DFT results

[BEEF-vdW] MgZnSe2 (Cm), neutral Mg vacancy (site 2 of 4), 32-atom cell, from the pure elements (remark: doubtful: it includes the strain energy of another functional's geometry): E_f = 4.63 eV
[rev-vdW-DF2] HfPt3Se8 (P-3m1), neutral selenium monovacancy (VSe) (site 4 of 4), 36-atom cell, from the pure elements: E_f = 1.86 eV